Simulation summary

monoclinic Ba3HfV2O9 (space group C2, monoclinic) / r2SCAN+U / V NQCC (absolute value) 3.72 MHz / frequency of the uppermost V NQR line 0.792 MHz
tetragonal La2Pd3InSn4 (space group P-4m2, tetragonal) / r²SCAN / In NQCC (absolute value) 122 MHz / frequency of the uppermost In NQR line 20.3 MHz
orthorhombic BaPdSb3 (space group Cmcm, orthorhombic) / r2SCAN+rVV10 / Pd NQCC (absolute value) 58.4 MHz / frequency of the uppermost Pd NQR line 16.3 MHz
Ba3MgZn (space group Cmcm) / r²SCAN / Zn NQCC (absolute value) 2.17 MHz / frequency of the uppermost Zn NQR line 0.647 MHz
orthorhombic Tb2GeB2O8 (space group Pbcn, orthorhombic) / r²SCAN / B NQCC (absolute value) 0.580 MHz / frequency of the uppermost B NQR line 0.294 MHz
hexagonal HfPdSn (space group P63mc, hexagonal) / r²SCAN / Pd NQCC (absolute value) 14.1 MHz / frequency of the uppermost Pd NQR line 4.23 MHz / Sn-site V_zz 6.46 ×10²¹ V/m² / Sn quadrupolar asymmetry parameter η_Q 0.00
monoclinic Sr2ZnPtO6 (space group P21/c, monoclinic) / r²SCAN / Zn NQCC (absolute value) 0.727 MHz / frequency of the uppermost Zn NQR line 0.212 MHz
trigonal SrPdPt2Ge2 (space group P-3m1, trigonal) / r²SCAN / Pd NQCC (absolute value) 43.3 MHz / frequency of the uppermost Pd NQR line 13.0 MHz / Ge-site V_zz 8.01 ×10²¹ V/m² / Ge quadrupolar asymmetry parameter η_Q 0.00 / Ge NQCC (absolute value) 38.0 MHz / frequency of the uppermost Ge NQR line 6.33 MHz
monoclinic InGa3Bi (space group C2/m, monoclinic) / r²SCAN / Bi NQCC (absolute value) 124 MHz / frequency of the uppermost Bi NQR line 20.7 MHz
tetragonal NaMnInF6 (space group P42nm, tetragonal) / r2SCAN+U / Mn NQCC (absolute value) 16.7 MHz / frequency of the uppermost Mn NQR line 4.97 MHz / In-site V_zz 4.37 ×10²¹ V/m² / In quadrupolar asymmetry parameter η_Q 0.78 / In NQCC (absolute value) 81.6 MHz / frequency of the uppermost In NQR line 12.9 MHz
BaLa2GeN4 (space group Cmcm) / r²SCAN / La NQCC (absolute value) 14.3 MHz / frequency of the uppermost La NQR line 3.03 MHz / Ge-site V_zz -15.0 ×10²¹ V/m² / Ge quadrupolar asymmetry parameter η_Q 0.34 / Ge NQCC (absolute value) 71.0 MHz / frequency of the uppermost Ge NQR line 11.7 MHz
monoclinic NaVCl4 (space group C2/c, monoclinic) / r2SCAN+U+rVV10 / V NQCC (absolute value) 10.2 MHz / frequency of the uppermost V NQR line 2.19 MHz